KTaF6 [P63/mmc] | r²SCAN | calculated band gap E$_{g}$ 7.19 eV
Cs2TlScF6 [Fm-3m] | r2SCAN0 | net spin moment 0.00 μB/atom
orthorhombic BBO [P2$_{1}$2$_{1}$2$_{1}$] | r²SCAN | volumetric mass density 4.12 g cm⁻³ | ΔE vs. competing phases 40 meV atom⁻¹ | cohesive energy 6.54 eV per atom [observed: BaB2O4 (β, R3c): density = 3.849 g/cm³]
orthorhombic silicon disulfide [Ibam] | r2SCAN+rVV10 | volumetric mass density 2.10 g cm⁻³ | ΔE vs. competing phases 7 meV atom⁻¹ | cohesive energy 4.40 eV per atom [observed: density = 2020 kg/m³ (298 K), cohesive energy = 4.21 eV per atom (heats of formation)]
3R-silver chromite | G₀W₀@HSE06 | spin-conserving E$_{g}$^dir (G0W0/HSE06) 3.84 eV | spin splitting of the conduction band edge (HSE06+G0W0) 0.00 eV | bandgap from single-shot GW on top of HSE06 3.43 eV | valence band edge spin splitting (HSE06+G0W0) 0.00 eV [observed: band gap = 1.68 eV]
Ca4AlAsS4 [P3m1] | r²SCAN | net spin moment 0.00 μB/atom
YBr [R-3m] | r2SCAN+rVV10 | ΔE$_{f}$ -1.46 eV per atom
RbDyZnTe3 [Cmcm] | GGA-PBE (remark: 4f moments left out) | net spin moment 0.00 μB/atom